TiSn2Se6 (space group P-3m1), neutral Sn-on-Ti antisite, 36-atom cell, from the pure elements by PBE+D3(BJ) => energy of formation 2.17 eV
TaNb4N5 (space group P-6m2), neutral Ta-on-Nb antisite (site 1 of 2), 40-atom cell, from the pure elements by PET-OMat-S (machine-learned potential) => energy of formation -0.12 eV
hexagonal WAl5 (space group P6322), neutral Al vacancy (site 2 of 3), Al-rich case, periodic cell with 36 atoms by PET-MAD-S 1.6 (machine-learned potential) => energy of formation 1.61 eV
rhombohedral Mg2SnGeO6 (space group R3), neutral Sn on the Ge site, 40-atom host supercell, chemical potentials taken from the elemental phases by RPBE (remark: doubtful: it includes the strain energy of another functional's geometry) => energy of formation 0.45 eV
B2 IrAl, neutral Al on the Ir site, Al-rich case, periodic cell with 64 atoms by GGA-PBEsol => energy of formation 0.21 eV
tetragonal NaMnSb (space group P4/nmm), neutral Mn vacancy, 24-atom host supercell, chemical potentials taken from the elemental phases by SevenNet-0 (machine-learned potential) => energy of formation -0.05 eV
rhombohedral In2SeS (space group R3m), neutral Se on the S site, 28-atom host supercell, chemical potentials taken from the elemental phases by optB88-vdW (remark: doubtful: it includes the strain energy of another functional's geometry) => energy of formation 0.42 eV
tetragonal bismuth oxyselenide (space group I4/mmm), neutral Cu in an interstitial position, 25-atom host supercell, chemical potentials taken from the elemental phases by GGA-PBE => energy of formation 1.55 eV